DFT results

We ran hybrid DFT (HSE06) on the Zr-F pair ($\mathrm{Zr_{Hf}}$–$\mathrm{F_{O}}$) in monoclinic hafnium dioxide (#14) (charge 0, spin 1/2, on the O site with 3 Hf at a mean 2.08 Å, about C1 symmetry, nucleus: O with 3 Hf at 2.12 to 2.25 Å and 1 Zr at 2.24 Å, 2.24 Å from the atom with the most spin) and found that its ¹⁷O isotropic hyperfine coupling constant is 0.94 MHz, its ¹⁷O anisotropic hfi parameter (A∥ − a)/2 is -6.10 MHz, its nuclear quadrupole coupling constant of ¹⁷O is -0.51 MHz, its EFG asymmetry parameter η is 0.87, its local spin population from Voronoi analysis is 0.070 electrons and its p-projected spin magnetization within the atom's PAW sphere is 0.015 electrons.
When N on O's site next to interstitial Cu in alpha-Al2O3 (R-3c) (charge +2, spin 1, about C1 symmetry, nucleus: O with 4 Al at 1.90 to 2.08 Å and 1 Cu at 2.01 Å, 2.01 Å from the atom with the most spin) is calculated with DD-PBE0 on HSE06 geometries, the ¹⁷O isotropic hyperfine coupling constant is -7.51 MHz, the ¹⁷O anisotropic hfi parameter (A∥ − a)/2 is -4.48 MHz, the nuclear quadrupole coupling constant of ¹⁷O is 2.09 MHz and the local spin population from Voronoi analysis is 0.038 electrons.
When the Ta-Si pair ($\mathrm{Ta_{Hf}}$–$\mathrm{Si_{Hf}}$) in ordered Hf$_{0.5}$Zr$_{0.5}$O$_{2}$ (#7) (polar orthorhombic phase, Hf and Zr in alternate (001) planes, charge 0, spin 1/2, about C1 symmetry, nucleus: O with 1 Ta at 2.06 Å, 1 Hf at 2.12 Å and 1 Zr at 2.13 Å, 2.06 Å from the atom with the most spin) is calculated with DD-PBE0 on HSE06 geometries (remark: this charge is never the stable one), the ¹⁷O isotropic hyperfine coupling constant is 4.00 MHz, the ¹⁷O anisotropic hfi parameter (A∥ − a)/2 is -3.04 MHz, the nuclear quadrupole coupling constant of ¹⁷O is 2.16 MHz and the local spin population from Voronoi analysis is 0.040 electrons.